compound, space group, case, method, result
(110) NiRuHf₂ surface, #225, film thickness 6.8 Å, PBE, mean distance to the nearest neighbour 2.713 Å; distance between the film's outermost nuclei 4.597 Å; shortest distance between two atoms 2.631 Å
(110) zinc-blende InN surface, -, film thickness 3.6 Å, PBE, mean distance to the nearest neighbour 2.066 Å; distance between the film's outermost nuclei 1.819 Å; shortest distance between two atoms 2.066 Å
(111) L12 Ga₃Lu surface, -, film thickness 7.2 Å, r2SCAN, mean distance to the nearest neighbour 2.854 Å; distance between the film's outermost nuclei 5.029 Å; shortest distance between two atoms 2.788 Å
(100) Hf₃Si₂ surface, #127, film thickness 3.5 Å, r2SCAN, mean distance to the nearest neighbour 2.622 Å; distance between the film's outermost nuclei 2.096 Å; shortest distance between two atoms 2.419 Å
KO3Br, R3m, "(11-20) surface, 8.9 Å film", PBEsol, mean distance to the nearest neighbour 1.890 Å; distance between the film's outermost nuclei 7.870 Å; shortest distance between two atoms 1.666 Å
(110) body-centered cubic Mo surface, -, film thickness 20.1 Å, PBE, mean distance to the nearest neighbour 2.699 Å; distance between the film's outermost nuclei 17.70 Å; shortest distance between two atoms 2.652 Å
1T-HfS₂, #164, "freestanding sheet, 3-layer-thick film", PBE+D3(BJ), mean distance to the nearest neighbour 2.537 Å; height between the outermost atoms 14.46 Å; mean spacing of the layers 5.772 Å
(10-10) hexagonal ZnSe surface, -, film thickness 10.5 Å, PBE, mean distance to the nearest neighbour 2.426 Å; distance between the film's outermost nuclei 8.591 Å; shortest distance between two atoms 2.354 Å
(110) B2 ScAg surface, #221, film thickness 7.2 Å, PBEsol, mean distance to the nearest neighbour 2.857 Å; distance between the film's outermost nuclei 4.758 Å; shortest distance between two atoms 2.794 Å
(11-20) ordered Cd₀.₅Zn₀.₅Se₀.₅Te₀.₅ surface, #156, film thickness 8.6 Å, PBEsol, mean distance to the nearest neighbour 2.499 Å; distance between the film's outermost nuclei 6.833 Å; shortest distance between two atoms 2.368 Å
(010) orthorhombic PtSi surface, #62, film thickness 5.4 Å, LDA, mean distance to the nearest neighbour 2.369 Å; distance between the film's outermost nuclei 3.502 Å; shortest distance between two atoms 2.352 Å
CsRb, P21/m, "(010) surface, 21.0 Å film", PBEsol, mean distance to the nearest neighbour 4.955 Å; distance between the film's outermost nuclei 16.92 Å; shortest distance between two atoms 4.928 Å